Crystal	Space group	System	Theory	Remark	Result
Pt₆YSb	P4/mmm, No. 123	-	MACE-MPA-0 (machine-learned potential)	without LO-TO splitting	ω_max(Γ) 202 cm^-1
CsCl-type PdMn	-	-2.4% biaxial strain parallel to (001)	HSE	not the ground state; without LO-TO splitting	ω_max(Γ) 203 cm^-1
SnRuZr	P6̄2m, No. 189	-	AM05	doubtful: it includes the strain energy of another functional's geometry	E_form -0.55 eV per atom
ordered Ba₀.₅Sr₀.₅LaAu₂Sn₂	C2/m, No. 12	-	GGA-PBEsol	-	electronic DOS in a window of about ±0.4 eV centered on the Fermi energy 0.479 states/eV per atom; ω_max(Γ) of the simulation cell 170.1 cm^-1
Ti3MoIr2	Cmmm	-	HSE	-	E_form -0.90 eV per atom
Pd4PtAg4	I4/mmm	-	r²SCAN+rVV10	-	electronic DOS in a window of about ±0.2 eV centered on the Fermi energy 0.457 states/eV per atom
Al₂CaC₂	P3̄m1, No. 164	-	r²SCAN	-	volume 13.0 A^3/atom
Si3C	Pmn21	-1.5% biaxial strain in the (100) plane, other dimensions held	GFN1-xTB (tight binding)	-	electronic DOS in a window of about ±0.2 eV centered on the Fermi energy 0.042 states/eV per atom; strain energy E_s 7.351 meV per atom; direction-averaged in-plane stress σ_ip (positive for tension) -5.086 GPa